CeMoB4 [Cmmm]; r2SCAN (remark: the magnetic order is undecided); magnetic moment 0.0 μB per atom
tetragonal CuCr2O4 [I41/amd]; a test of r2SCAN+U's magnetic order (no splitting calculated); average altermagnetic spin splitting (HSE06) 0.000 eV
Ta2CN [R-3m]; r2SCAN; density 14.68 g/cm³; signed distance to the hull of all other phases (positive above) 121 meV per atom; E_coh 7.98 eV per atom; DOS at the Fermi level 0.25 per eV per atom
KFeN [P4/nmm]; r2SCAN+rVV10 (remark: the magnetic order is undecided); site magnetic moment (max.) 2.23 μB; magnetization 0.00 T; absolute value of the spin polarization at EF 0.0 %; magnetic energy difference ΔE = E_other − EFM (lowest-energy other order) -1 meV per magnetic atom
Li5In2Te [P3m1]; r2SCAN+rVV10; bulk modulus B 30 GPa
NaOCN [P21/c]; PBE; V/N 15 Å^3/atom
Na2OsSbO6 [P-1]; r2SCAN; magnetic moment 0.0 μB per atom
CoCrO3(PO4) [P21], metal: Li, role: cathode; r2SCAN+U; average potential for lithium uptake down to 1.5 V 3.16 V; lithium storage capacity with a lower cutoff voltage of 1.5 V 633 mAh/g; ΔV/V0 after Li uptake to a lower cutoff of 1.5 V 6 %
BaLa2PtO5 [P4/mbm]; r2SCAN; density 8.08 g/cm³; signed distance to the hull of all other phases (positive above) -42 meV per atom; E_coh 6.21 eV per atom
CuBe3 [P63/mmc]; r2SCAN; bulk modulus B 141 GPa
Ni7O8 [C2/m]; r2SCAN+U; site magnetic moment (max.) 1.68 μB; absolute value of the spin polarization at EF 100 %; magnetic energy difference ΔE = E_other − EFM (lowest-energy other order) -34 meV per magnetic atom
Bi2SiO5 [Cmc21]; PBE; V/N 15 Å^3/atom